First-principles data

crystal	functional	Eckart transmission coefficient κ at 100 °C (highest TS, triplet pathway)	Eckart transmission coefficient κ at 200 °C (highest TS, triplet pathway)	Eckart transmission coefficient κ at 300 °C (highest TS, triplet pathway)	Eckart transmission coefficient κ at 400 °C (highest TS, triplet pathway)
vapor-phase conversion of Co(CH2CHCH2)(CO)2 and N2O to CoO(CH2CHCH2)(CO)2 and N2 via oxygen transfer	ωB97M-V//ωB97X-D3(BJ)	1.4	1.2	1.1	1.1